First-principles data

## trigonal Ru2SrO6 (P-31m, No. 162), chlorine atom occupying an oxygen lattice site, substitution level 1/18
rev-vdW-DF2 results
total magnetization of the cell: 1.065 Bohr magnetons
maximum spin magnetic moment on a single atom: 0.543 Bohr magnetons